DFT results

binding of C2H2N3⁻ to [Au(H2O)2]⁺ in water to form [Au(C2H3N3)(OH)] and H2O, ligand, in any protonation state: 1,2,4-triazole; LC-ωPBE-D3(BJ)/SMD//B3LYP-D4 with no outer waters (remark: the same calculation in ωB97M-V/SMD missed its lab check; the method's mean absolute error on like measurements is 8.8 log units); log10 of the binding constant at 25 °C 22.5
aqueous-phase substitution reaction [Cu(C2H8N2)(H2O)]⁺ + C2H8N2 → [Cu(C2H8N2)2]⁺ + H2O, ligand, in any protonation state: ethylenediamine; ωB97M-V/SMD//B3LYP-D4 with 12 explicit outer waters plus a DLPNO-CCSD(T) correction found without them (remark: the same calculation in ωB97M-V/SMD missed its lab check; the method's mean absolute error on like measurements is 2.3 log units; a structure keeps a stray imaginary mode); log10 of the binding constant at 25 °C 6.8
reaction of [Au(H2O)4]³⁺ with C2H2N3⁻ in water to give [Au(C2H3N3)(OH)(H2O)2]²⁺ and H2O, ligand, in any protonation state: 1,2,4-triazole; ωB97M-V/SMD//B3LYP-D4 with 12 explicit outer waters (remark: this method missed its lab check; the method's mean absolute error on like measurements is 1.8 log units); log10 of the binding constant at 25 °C 21.3; standard Gibbs energy of reaction at 25 °C -121.6 kJ/mol
reaction [Sn(H2O)5]²⁺ + C2H4NO2⁻ ⇌ [Sn(C2H4NO2)(H2O)2]⁺ + 3 H2O in aqueous solution, ligand, in any protonation state: glycinate; ωB97M-V/SMD//B3LYP-D4 with 12 explicit outer waters (remark: this method missed its lab check; the method's mean absolute error on like measurements is 1.8 log units); log10 of the binding constant at 25 °C 5.7; standard Gibbs energy of reaction at 25 °C -32.7 kJ/mol
reaction of [Fe(H2O)6]³⁺ with C2H4NO2⁻ in water to give [Fe(C2H5NO2)(OH)(H2O)4]²⁺ and H2O, ligand, in any protonation state: glycinate; LC-ωPBE-D3(BJ)/SMD//B3LYP-D4 with no outer waters (remark: the same calculation in ωB97M-V/SMD missed its lab check; the method's mean absolute error on like measurements is 8.8 log units); log10 of the binding constant at 25 °C 25.6
the aqueous equilibrium [Al(H2O)6]³⁺ + C6H4O2²⁻ ⇌ [Al(C6H4O2)(H2O)4]⁺ + 2 H2O, ligand, in any protonation state: catecholate; ωB97M-V/SMD//B3LYP-D4 with 12 explicit outer waters plus a DLPNO-CCSD(T) correction found without them (remark: the same calculation in ωB97M-V/SMD missed its lab check; the method's mean absolute error on like measurements is 2.3 log units); log10 of the binding constant at 25 °C 20.1
the aqueous equilibrium [Co(H2O)6]²⁺ + S2O3²⁻ ⇌ [Co(S2O3)(H2O)5] + H2O, ligand, in any protonation state: thiosulfate; LC-ωPBE-D3(BJ)/SMD//B3LYP-D4 with no outer waters (remark: the same calculation in ωB97M-V/SMD missed its lab check; the method's mean absolute error on like measurements is 8.8 log units); log10 of the binding constant at 25 °C 12.4
the aqueous equilibrium [Ga(H2O)6]³⁺ + C7H5O2⁻ ⇌ [Ga(C7H5O2)(H2O)5]²⁺ + H2O, ligand, in any protonation state: benzoate; ωB97M-V/C-PCM//B3LYP-D4 with no outer waters (remark: the same calculation in ωB97M-V/SMD missed its lab check); log10 of the binding constant at 25 °C 22.1